Calculated properties

With MACE-MPA-0+D3(BJ) (machine-learned potential), we obtain for Ge1 H4 (space group I-43m, #217) a formation energy per atom of 0.03 eV atom⁻¹.
With HSE06, we obtain for Mg2 S3 Se1 Zn2 (space group Cmm2, #35) a formation energy per atom of -1.20 eV atom⁻¹.
Calculations on Fe2 Ir2 Pd3 Pt1 (space group Pmmm, #47) with MACE-MPA-0 (machine-learned potential) yield a formation energy per atom of -0.01 eV atom⁻¹.
Calculations on ordered Ga2Sb1.5As3.5 (space group R3, #146) with LDA (remark: doubtful: it includes the strain energy of another functional's geometry) yield a formation energy per atom of 0.01 eV atom⁻¹.
Calculations on Ga1 Mn2 N1 Ru1 (space group P4/mmm, #123) with RPA@PBEsol (remark: doubtful: it includes the strain energy of another functional's geometry) yield a formation energy per atom of -0.17 eV atom⁻¹.
With LDA, we obtain for Mg2YSbO6 (space group R3) a formation energy per atom of -2.92 eV atom⁻¹.
Calculations on PbSnTe2 (space group P-1) (P-1 order) with rev-vdW-DF2 yield a formation energy per atom of -0.31 eV atom⁻¹.
Calculations on Pt16BiAs (space group C2/m) with r2SCAN yield a formation energy per atom of 0.01 eV atom⁻¹.
Calculations on C2 Hf3 Sc1 Te2 (space group P3m1, #156) with MS2 (remark: doubtful: it includes the strain energy of another functional's geometry) yield a formation energy per atom of -0.93 eV atom⁻¹.
Calculations on Al4 C6 Zr3 (space group R-3m, #166) with r2SCAN yield a formation energy per atom of -0.65 eV atom⁻¹.
With PET-OMat-S (machine-learned potential), we obtain for N2 Si1 Ti4 Zr1 (space group P-6m2, #187) a formation energy per atom of -1.10 eV atom⁻¹.
Calculations on Ag1 Ni4 Pt3 (space group P2/m, #10) with PET-OMat-S (machine-learned potential) yield a formation energy per atom of 0.01 eV atom⁻¹.
Calculations on Li2 Pd1 Y3 (space group P4/mmm, #123) with r2SCAN yield a formation energy per atom of -0.23 eV atom⁻¹.
With LDA, we obtain for anatase-type SnO2 (remark: doubtful: it includes the strain energy of another functional's geometry) a formation energy per atom of -1.92 eV atom⁻¹. As measured, SnO2 (rutile, P42/mnm) has a formation enthalpy of -138.8 kcal/mol, or -2.006 eV/atom.
Calculations on ordered Hg0.2Zn0.8S (space group I-4, #82) with optB88-vdW yield a formation energy per atom of -0.96 eV atom⁻¹.
Calculations on LiIn2Se3I (space group Cm) with r2SCAN yield a formation energy per atom of -0.92 eV atom⁻¹.
With RPA@r2SCAN, we obtain for HfRhCuZn (space group I-4m2) a formation energy per atom of -0.44 eV atom⁻¹.
With SevenNet-l3i5 (machine-learned potential), we obtain for Ag1 Al1 Ga1 Na1 O4 (space group C2, #5) a formation energy per atom of -1.88 eV atom⁻¹.
With r2SCAN, we obtain for Ni1 Rh2 Ti3 (space group P4/mmm, #123) a formation energy per atom of -0.65 eV atom⁻¹.
With HSE06, we obtain for Br4 Cs1 Li2 Tl1 (space group I-42m, #121) a formation energy per atom of -1.51 eV atom⁻¹.
With PBEsol+D3, we obtain for Al2 Cu2 Se1 Te3 (space group C2, #5) (remark: doubtful: it includes the strain energy of another functional's geometry) a formation energy per atom of -0.33 eV atom⁻¹.
With LDA, we obtain for In1 Mn2 Ta1 (space group P4/mmm, #123) (spins ferromagnetic) (remark: doubtful: it includes the strain energy of another functional's geometry) a formation energy per atom of 0.06 eV atom⁻¹.
Calculations on Au2 Cu7 (space group P-31m, #162) with PBEsol yield a formation energy per atom of 0.02 eV atom⁻¹.
Calculations on C3 Si2 (space group Imma, #74) with AM05 yield a formation energy per atom of 0.48 eV atom⁻¹.